First-principles data

A loss peak (mostly the O-H stretch of hydrogen-bonded OH bonded to two Hf) in the infrared difference spectrum (after less before, reacting groups only, field normal to the surface, 20 cm-1 line width) of the step OH* + MeSO3H → O3SMe* + H2O on hydroxylated monoclinic HfO2(-111) with terminal and bridging OH densities of 2.3 and 2.3 nm⁻² respectively (slab model with a cell area of 1.3 nm²) was studied in r²SCAN+rVV10 (remark: not checked against measurements; the product may have lower forms), where its I_IR lost per cell (one line of equal height) equals 38 km/mol.
Within r²SCAN on HSE06 geometries, In on P's site in zinc-blende InP (F-43m) (charge 0, spin 1, about C3v symmetry, nucleus: P with 4 In at 2.53 to 2.56 Å, 4.34 Å from the atom with the most spin, mean of 3 alike) (remark: the isotropic part lacks core polarization) is found to have a ³¹P Fermi contact hyperfine constant of 14.9 MHz and an anisotropic part of the ³¹P hyperfine tensor, (A∥ − a_iso)/2 of 5.69 MHz.
Within PBEsol on HSE06 geometries, Zn on In's site next to Zr on In's site in bixbyite In2O3 (Ia-3) (charge +1, spin 1/2, on the In site with 6 O at a mean 2.19 Å and the In site with 6 O at a mean 2.19 Å, about C1 symmetry, nucleus: Zn with 5 O at 2.05 to 2.18 Å, part of the defect, 2.67 Å from the atom with the most spin) is found to have an eQV_zz/h (⁶⁷Zn) of -15.1 MHz and a Voronoi spin population of the atom of 0.015 electrons.
Within LAK on r²SCAN geometries, an O atom (bonded to 2 Ga and 1 Zn; 2.84 Å from the defect) at an O vacancy (charge +2; the missing O was bonded to 1 Ga and 3 Zn; nearest metals Zn at 2.2 Å, Ga at 2.3 Å, Zn at 2.5 Å, Zn at 2.6 Å and Ga at 3.1 Å) in a-In–Ga–Zn–O with cation ratio In:Ga:Zn = 1:3:6 (remark: such values missed their lab check; a learned potential made the glass; includes a lasting rearrangement of the glass) is found to have a ¹⁷O quadrupole coupling constant (C_Q) of 3.95 MHz.